Calculated properties

rev-vdW-DF2 predicts that CH₃CCHCCH* → CH₂CCHCCH* + H* on Al/Co-terminated CoAl(110) (remark: not checked against measurements) has a ΔE_rxn (species adsorbed separately) of -0.32 eV. PBEsol (partly with r2SCAN force constants) + T-matrix and Boltzmann transport predicts that Bi on Mg's site in MgO [Fm-3m] (charge +1, no free-carrier scattering, 1e20 defects/cm³) (remark: the same calculation in r2SCAN missed its lab check on dopants that give free carriers; the defect's scattering is probably a little low) has a reduction in lattice thermal conductivity at 300 K of 40 % and an additional thermal resistivity at 300 K of 12 m K/kW.